DFT results

compound & system & method & remark & result \\
\hline
C substituting for one Co atom at a depth of 0.1 Å in Co/Si-terminated CoSi(100) & C relaxes off the site & RPBE on rescaled rev-vdW-DF2 geometries & the same calculation in rev-vdW-DF2 missed its lab check on pure metals; the clean slab may be magnetic & formation energy of substitutional C from gaseous CH$_{4}$, yielding 2 H$_{2}$(g) and ferromagnetic bulk Co 3.83 eV \\
Co in place of one Ir atom in the top plane of the Ir(100) surface & - & rev-vdW-DF2 & this method missed its lab check on pure metals; the real surface reconstructs, unlike this one & E$_{f}$(Co_Ir) referenced to solid Ir and FM bulk Co 0.05 eV; impurity segregation energy, E(this site) − E(same site type 3.8 Å deep) -0.15 eV \\
Cl in place of one Si atom 4.2 Å below the Si-terminated MnP-type RhSi(011) surface & axes b < a < c & RPBE on rescaled rev-vdW-DF2 geometries & the same calculation in rev-vdW-DF2 missed its lab check on pure metals & Cl_Si defect formation energy with chemical potentials fixed by gas-phase HCl minus ½ H$_{2}$ for Cl and the elemental solid for Si 3.97 eV \\
Mo in place of one Si atom in the top plane of the Si-terminated C54-TiSi2(111) surface & axes a < b < c & rev-vdW-DF2 & this method missed its lab check on pure metals; the clean surface is partly reconstructed & Mo_Si defect formation energy with chemical potentials from solid Mo and solid Si 1.81 eV; impurity segregation energy, E(this site) − E(same site type 4.4 Å deep) 0.17 eV \\
Zn substituting for one Al atom at a depth of 4.2 Å in Al/Ni-terminated NiAl(110) & - & r2SCAN+rVV10 on rescaled rev-vdW-DF2 geometries & the same calculation in rev-vdW-DF2 missed its lab check on pure metals & Zn_Al defect formation energy with chemical potentials from solid Zn and solid Al 0.82 eV \\
Pt_Nb defect 0.7 Å beneath the Si-terminated (10$\bar{1}$2) surface of NbSi$_{2}$ & - & rev-vdW-DF2 & this method missed its lab check on pure metals & Pt_Nb defect formation energy with chemical potentials from solid Pt and solid Nb 0.00 eV; impurity segregation energy, E(this site) − E(same site type 4.1 Å deep) -1.49 eV \\
Pt_Ni defect 0.7 Å beneath the Si-terminated (111) surface of NiSi$_{2}$ & - & RPBE on rescaled rev-vdW-DF2 geometries & the same calculation in rev-vdW-DF2 missed its lab check on pure metals & incorporation energy of Pt in place of Ni with respect to crystalline Pt and ferromagnetic crystalline Ni -0.24 eV; impurity segregation energy, E(this site) − E(same site type 3.8 Å deep) -0.11 eV \\
Cl substituting for one Mo atom at a depth of 1.2 Å in Si-terminated hexagonal MoSi$_{2}$(10$\bar{1}$1) & Cl relaxes off the site & r2SCAN+rVV10 on rescaled rev-vdW-DF2 geometries & the same calculation in rev-vdW-DF2 missed its lab check on pure metals; metastable, as the impurity lies lower away from the site & Cl_Mo defect formation energy with chemical potentials fixed by gas-phase HCl minus ½ H$_{2}$ for Cl and the elemental solid for Mo 1.54 eV \\
one Ru-for-Si substitution 2.7 Å deep in IrSi(011) with Si termination & axes b < a < c & BEEF-vdW on rescaled rev-vdW-DF2 geometries & the same calculation in rev-vdW-DF2 missed its lab check on pure metals; a whole plane shifted sideways, so it may depend on the slab's size & Ru_Si defect formation energy with chemical potentials from solid Ru and solid Si 3.42 eV \\
substitutional boron impurity on a host site 4.0 Å below the stepped (321) face of molybdenum & - & BEEF-vdW on rescaled rev-vdW-DF2 geometries & the same calculation in rev-vdW-DF2 missed its lab check on pure metals & substitutional incorporation energy (B source: gaseous BH$_{3}$ minus 3/2 H$_{2}$, Mo sink: crystalline Mo) 1.14 eV \\
(111) face of rhodium with one silver atom incorporated substitutionally in its first atomic layer & - & r2SCAN+rVV10 on rescaled rev-vdW-DF2 geometries & the same calculation in rev-vdW-DF2 missed its lab check on pure metals; the slab may have a lower magnetic state & Ag_Rh defect formation energy with chemical potentials from solid Ag and solid Rh 0.05 eV; impurity segregation energy, E(this site) − E(same site type 4.3 Å deep) -1.19 eV \\
N_Ta defect 1.3 Å beneath the Al-terminated (110) surface of Al$_{3}$Ta & N relaxes off the site & rev-vdW-DF2 & this method missed its lab check on pure metals & substitutional incorporation energy (N source: gaseous NH$_{3}$ minus 3/2 H$_{2}$, Ta sink: crystalline Ta) 2.00 eV; impurity segregation energy, E(this site) − E(same site type 4.0 Å deep) 0.06 eV \\
(110) face of tungsten with one indium atom incorporated substitutionally in its first atomic layer & - & rev-vdW-DF2 & this method missed its lab check on pure metals & substitutional incorporation energy (In source: gaseous InH$_{3}$ minus 3/2 H$_{2}$, W sink: crystalline W) -2.98 eV; impurity segregation energy, E(this site) − E(same site type 4.4 Å deep) -2.81 eV \\
K substituted at the W position in non-crystalline WN & mean over sites & PBEsol on r2SCAN geometries & not checked against measurements; a learned potential made the glass & ΔE$_{sub}$, reference: bulk K, bulk W 2.58 eV \\
Mo substituted at the Nb position in non-crystalline Ni$_{60}$Nb$_{40}$ & mean over sites & DFT-r2SCAN & not checked against measurements; a learned potential made the glass; only 2 sites gave a value & ΔE$_{sub}$, reference: bulk Mo, bulk Nb 0.48 eV \\
Al substituted at the Zr position in non-crystalline Ru$_{50}$Zr$_{50}$ & mean over sites & PBEsol on r2SCAN geometries & not checked against measurements; a learned potential made the glass; only 1 site gave a value & ΔE$_{sub}$, reference: bulk Al, bulk Zr 0.36 eV \\
Al-doped Nb(110) (one substitutional dopant, site 2.2 Å below the surface) & - & BEEF-vdW on rescaled rev-vdW-DF2 geometries & the same calculation in rev-vdW-DF2 missed its lab check on pure metals & Al_Nb defect formation energy with chemical potentials from solid Al and solid Nb -0.44 eV; impurity segregation energy, E(this site) − E(same site type 4.6 Å deep) 0.26 eV \\
Al in place of one Si atom 3.3 Å below the Ni/Si-terminated NiSi(010) surface & axes b < a < c & BEEF-vdW on rescaled rev-vdW-DF2 geometries & the same calculation in rev-vdW-DF2 missed its lab check on pure metals; run without spin, though it may be magnetic & Al_Si defect formation energy with chemical potentials from solid Al and solid Si -0.13 eV; impurity segregation energy, E(this site) − E(same site type 5.0 Å deep) -0.07 eV \\
In in place of one Ti atom 4.0 Å below the Al-terminated Al3Ti(110) surface & - & rev-vdW-DF2 & this method missed its lab check on pure metals & substitutional incorporation energy (In source: gaseous InH$_{3}$ minus 3/2 H$_{2}$, Ti sink: crystalline Ti) 0.04 eV \\
Si-terminated TaSi$_{2}$(10$\bar{1}$2) slab with one C atom substituted for Si in its uppermost atomic plane & - & BEEF-vdW on rescaled rev-vdW-DF2 geometries & the same calculation in rev-vdW-DF2 missed its lab check on pure metals & energy cost of replacing one silicon atom by carbon, relative to gaseous CH$_{4}$ less 2 H$_{2}$ and to solid silicon 3.27 eV; impurity segregation energy, E(this site) − E(same site type 4.2 Å deep) -1.04 eV \\
substitutional chlorine impurity on a host site 3.9 Å below the stepped (10$\bar{1}$5) face of ruthenium & - & RPBE on rescaled rev-vdW-DF2 geometries & the same calculation in rev-vdW-DF2 missed its lab check on pure metals & Cl_Ru defect formation energy with chemical potentials fixed by gas-phase HCl minus ½ H$_{2}$ for Cl and the elemental solid for Ru 4.76 eV \\
Ir on Ni's site in amorphous Ni50Zr50 & mean over sites & PBEsol on r2SCAN geometries & not checked against measurements; a learned potential made the glass; only 2 sites gave a value & ΔE$_{sub}$, reference: bulk Ir, bulk Ni -0.87 eV \\
ferromagnetic Ni(100) slab with one Cl-for-Ni substitution 5.2 Å below the surface & - & rev-vdW-DF2 & this method missed its lab check on pure metals & formation energy of substitutional Cl on the Ni site, with μ_Cl from gas-phase HCl − ½ H$_{2}$ and μ_Ni from ferromagnetic bulk Ni 2.81 eV \\
substitutional Ge at the Si site 4.2 Å below the Ru/Si-terminated CsCl-type RuSi(110) surface & - & rev-vdW-DF2 & this method missed its lab check on pure metals & Ge_Si defect formation energy with chemical potentials from solid Ge and solid Si 0.91 eV \\
Na substituted at the Ta position in non-crystalline TaN & mean over sites & PBEsol on r2SCAN geometries & not checked against measurements; a learned potential made the glass & ΔE$_{sub}$, reference: bulk Na, bulk Ta 1.89 eV \\
C_Pt defect 4.0 Å beneath the Si-terminated (011) surface of PtSi & axes b < a < c, C relaxes off the site & BEEF-vdW on rescaled rev-vdW-DF2 geometries & the same calculation in rev-vdW-DF2 missed its lab check on pure metals & energy cost of replacing one platinum atom by carbon, relative to gaseous CH$_{4}$ less 2 H$_{2}$ and to solid platinum 3.93 eV \\
Ga in place of one Al atom in the top plane of the Al(111) surface & - & RPBE on rescaled rev-vdW-DF2 geometries & the same calculation in rev-vdW-DF2 missed its lab check on pure metals & substitutional incorporation energy (Ga source: gaseous GaH$_{3}$ minus 3/2 H$_{2}$, Al sink: crystalline Al) -1.31 eV; impurity segregation energy, E(this site) − E(same site type 4.7 Å deep) -0.26 eV \\
one B-for-Si substitution 1.5 Å deep in CoSi$_{2}$(111) with Si termination & - & rev-vdW-DF2 & this method missed its lab check on pure metals; the thin clean slab is slightly more stable with its upper planes slid & substitutional incorporation energy (B source: gaseous BH$_{3}$ minus 3/2 H$_{2}$, Si sink: crystalline Si) 0.43 eV \\
Zn in place of one Rh atom 0.2 Å below the Al/Rh-terminated RhAl(110) surface & - & r2SCAN+rVV10 on rescaled rev-vdW-DF2 geometries & the same calculation in rev-vdW-DF2 missed its lab check on pure metals & Zn_Rh defect formation energy with chemical potentials from solid Zn and solid Rh 1.14 eV; impurity segregation energy, E(this site) − E(same site type 4.3 Å deep) -1.57 eV \\
one Ru-for-Sc substitution 2.6 Å deep in ScSi(010) with Sc termination & axes c < a < b & r2SCAN+rVV10 on rescaled rev-vdW-DF2 geometries & the same calculation in rev-vdW-DF2 missed its lab check on pure metals & Ru_Sc defect formation energy with chemical potentials from solid Ru and solid Sc 2.16 eV \\
(100) face of palladium with one tin atom incorporated substitutionally in its first atomic layer & - & RPBE on rescaled rev-vdW-DF2 geometries & the same calculation in rev-vdW-DF2 missed its lab check on pure metals & substitutional defect formation energy with chemical potentials from solid α-Sn and solid Pd -2.28 eV; impurity segregation energy, E(this site) − E(same site type 3.9 Å deep) -0.14 eV \\
Al/Co-terminated CoAl(110) with one Co atom 0.2 Å below the surface replaced by Ga & - & RPBE on rescaled rev-vdW-DF2 geometries & the same calculation in rev-vdW-DF2 missed its lab check on pure metals & Ga_Co defect formation energy with chemical potentials from gas-phase GaH$_{3}$ minus 3/2 H$_{2}$ for Ga and the ferromagnetic elemental solid for Co -1.34 eV; impurity segregation energy, E(this site) − E(same site type 4.1 Å deep) -2.19 eV \\